Computed values

Crystal	Space group	System	Functional	Remark	Result
H2 on the (111) surface of iridium precovered with 5.8 oxygen atoms per nm²	-	1.03 nm² surface supercell	rev-vdW-DF2	this method missed its lab check on clean surfaces; a stray imaginary mode, so a lower structure may lie near; an adsorbed state may be short-lived; only a state on top of the layer, and a chemisorbed one may have been missed	Ead (negative = bound) 0.04 eV
NiAl	Pm-3m	O migration by the interstitial mechanism, under 1 bar each of H2O and H2, as if the solution stayed dilute and no compound formed	r²SCAN+rVV10 + harmonic transition-state theory on rescaled r²SCAN geometries and vibrations	not checked against measurements; rough, as the barrier is comparable to kT	log10 P (permeability in atoms/m/s, T = 100 °C) -3.0; log10 P (permeability in atoms/m/s, T = 400 °C) 7.3; log10 P (permeability in atoms/m/s, T = 800 °C) 12.3
polar o-HfO2 co-doped on the cation sublattice with Ga (12.5%) and Nb (12.5%)	-	zero stress, single Hf24Ga4Nb4O64 SQS, single domain, axis 1 ∥ long axis, axis 3 ∥ P (fluorite reference)	r²SCAN+rVV10	not checked against measurements	piezoelectric coefficient e31 -3.51 C/m²; piezoelectric coefficient e32 -2.17 C/m²; piezoelectric coefficient e15 -0.58 C/m²; piezoelectric coefficient e24 0.79 C/m²
hydrogen transfer to the surface (C2H5* → C2H4* + H*) on θ-CuAl2(001) with Al termination and an initial O adatom density of 10.9 nm⁻²	-	1.46 nm² surface supercell	rev-vdW-DF2	not checked against measurements; the surface itself rearranges; an adsorbed state may be short-lived; the layer rearranges into a higher form than its reference, and a lower one may exist; the layer has a lower arrangement that the search missed; may include a further rebuilding of the surface	ΔE of reaction with adsorbates at infinite separation 0.79 eV